Compound; Symmetry; System; Functional; Result
orthorhombic intermetallic TiPt3Cu2; Cmmm, No. 65; -; PET-OMAD-S (machine-learned potential); lowest zone-center optical phonon frequency (negative if imaginary) 93.75 1/cm
monoclinic SiO2; P21/c, No. 14; -; DFT (r2SCAN); lowest zone-center optical phonon frequency (negative if imaginary) 11.80 1/cm
In3BP2As2; Cmm2; -; PET-OMat-S (machine-learned potential); lowest zone-center optical phonon frequency (negative if imaginary) 57.48 1/cm
tetragonal intermetallic MnRh5Ni2; I4/mmm, No. 139; -; PET-OMat-S (machine-learned potential); lowest zone-center optical phonon frequency (negative if imaginary) 112.8 1/cm
trigonal intermetallic Mo4Co3Pt3; P3m1, No. 156; -; EAM (force field); lowest zone-center optical phonon frequency (negative if imaginary) 20.72 1/cm
trigonal intermetallic Au7Pt2; P-31m, No. 162; -; SevenNet-l3i5 (machine-learned potential); lowest zone-center optical phonon frequency (negative if imaginary) 43.45 1/cm
cubic CsSbN2; Fd-3m, No. 227; -; PET-OMat-S (machine-learned potential); lowest zone-center optical phonon frequency (negative if imaginary) -207.9 1/cm
orthorhombic intermetallic Fe4Cu3Pt2; Imm2, No. 44; -; MACE-MPA-0 (machine-learned potential); lowest zone-center optical phonon frequency (negative if imaginary) 89.19 1/cm
anti-CdCl2-type Cs2O; -; +3% (0001) biaxial strain; PET-OMat-S (machine-learned potential); lowest zone-center optical phonon frequency (negative if imaginary) 50.80 1/cm
Sc2Co3Al; P63/mmc; -; hybrid DFT (HSE06); lowest zone-center optical phonon frequency (negative if imaginary) 109.7 1/cm
tetragonal SnGe2SiSe8; P-4, No. 81; -; MACE-MPA-0 (machine-learned potential); lowest zone-center optical phonon frequency (negative if imaginary) 25.07 1/cm
orthorhombic Na2PtS2 (sodium platinum sulfide); Immm, No. 71; -; DFT-PBEsol; "lowest zone-center optical phonon frequency (negative if imaginary) 85.52 1/cm; average electronic part of the relative permittivity 6.637; mean long-wavelength refractive index 2.576"
tetragonal intermetallic Mn2Fe2PtNi3; I4mm, No. 107; -; DFT-PBEsol; lowest zone-center optical phonon frequency (negative if imaginary) 124.2 1/cm
WFe3; P4/mmm; -; MACE-MPA-0 (machine-learned potential); lowest zone-center optical phonon frequency (negative if imaginary) 109.6 1/cm
tetragonal Ga2AlP2As; I4/mmm, No. 139; -; DFT (r2SCAN); lowest zone-center optical phonon frequency (negative if imaginary) 49.32 1/cm
orthorhombic intermetallic BaZnPbGa2; Imm2, No. 44; -; DFT-PBEsol; lowest zone-center optical phonon frequency (negative if imaginary) 47.16 1/cm
BaGa2B2O7; R32; -; DFT-PBEsol; lowest zone-center optical phonon frequency (negative if imaginary) -64.88 1/cm
Os4O5; Cmcm; -; PET-OMat-S (machine-learned potential); lowest zone-center optical phonon frequency (negative if imaginary) -37.38 1/cm
monoclinic intermetallic Au4Ag2In3; C2/m, No. 12; -; PET-OMAD-S (machine-learned potential); lowest zone-center optical phonon frequency (negative if imaginary) 30.98 1/cm
Al8P5As3; Pm; -; MACE-MPA-0 (machine-learned potential); lowest zone-center optical phonon frequency (negative if imaginary) 87.46 1/cm
cubic intermetallic Ti3Ag; Pm-3m, No. 221; -; BLYP; lowest zone-center optical phonon frequency (negative if imaginary) 130.9 1/cm
orthorhombic Cu6GaSb (copper gallium antimonide); Pmm2, No. 25; -; AM05; lowest zone-center optical phonon frequency (negative if imaginary) 91.10 1/cm
orthorhombic intermetallic Ti4Ru3Al; Pmmm, No. 47; -; MACE-MPA-0 (machine-learned potential); lowest zone-center optical phonon frequency (negative if imaginary) 77.13 1/cm
SrSnF6; R-3m; -; DFT-PBEsol; lowest zone-center optical phonon frequency (negative if imaginary) -57.67 1/cm
CoNiSe3; R-3; -; DFT-PBEsol; lowest zone-center optical phonon frequency (negative if imaginary) 101.2 1/cm
triclinic C10H14O4Pt; P-1, No. 2; -; rVV10; lowest zone-center optical phonon frequency (negative if imaginary) 60.52 1/cm
tetragonal intermetallic Nb7Mn; I4/mmm, No. 139; -; DFT-PBEsol; lowest zone-center optical phonon frequency (negative if imaginary) 116.5 1/cm
Hf2OsIn; P4/mmm; -; SG4; lowest zone-center optical phonon frequency (negative if imaginary) 69.89 1/cm
monoclinic intermetallic FeCo4Zn; C2/m, No. 12; -; MACE-MPA-0 (machine-learned potential); lowest zone-center optical phonon frequency (negative if imaginary) 87.85 1/cm
tetragonal intermetallic Rh4Pd5; I4/mmm, No. 139; -; PET-OMat-S (machine-learned potential); lowest zone-center optical phonon frequency (negative if imaginary) 123.4 1/cm
monoclinic In3Al3As4Bi2; Cm, No. 8; -; PET-OMAD-S (machine-learned potential); lowest zone-center optical phonon frequency (negative if imaginary) 26.92 1/cm
TiTe2; -; sheet; DFT-PBEsol; lowest zone-center optical phonon frequency (negative if imaginary) 95.07 1/cm